DFT results

Compound  Space group  Functional  Result
Ir₃ErB₂  P6/mmm, No. 191  r2SCAN  permittivity at 633 nm (ε1) 8.7; permittivity at 633 nm (ε2) 16
MnLiBr₄  P2/m, No. 10  r2SCAN+U+rVV10  electrons per atom (filled shells, Mn 3d) 5.1; band centre from the Fermi level (filled shells, Mn 3d) -3.95 eV; electrons per atom (filled shells, Br 4p) 5.5; band centre from the Fermi level (filled shells, Br 4p) -2.00 eV
Sc₂SbSe  Pnma, No. 62  r2SCAN  elastic constant (C44) 49.0 GPa; elastic constant (C55) 67.1 GPa; elastic constant (C66) 49.6 GPa
La2Rh5Ge4  Fmmm  r2SCAN  absorption of a small sphere in water (400 to 700 nm) 18 μm²/μm³; absorption of a small sphere in water (700 to 1350 nm) 5.9 μm²/μm³
Al12Si  Im-3  r2SCAN  interband ε2 (0.5 eV) 409; interband ε2 (0.75 eV) 231; interband ε2 (1 eV) 126; interband ε2 (1.25 eV) 65; interband ε2 (1.5 eV) 42; interband ε2 (2 eV) 19
AgPdLa₂  P2₁/m, No. 11  r2SCAN  nearest neighbours (Pd–Ag) 3.04 Å; nearest neighbours (La–Pd) 3.11 Å
BiMg₄CsSb₂  P4/mmm, No. 123  r2SCAN + SOC  valence spin splitting 0.00 meV; valence spin splitting coefficient α 0.00 eV Å; conduction spin splitting 0.00 meV; conduction spin splitting coefficient α 0.00 eV Å
Pd₂CoLa₈  C2/m, No. 12  r2SCAN  energy of formation -0.3 eV per atom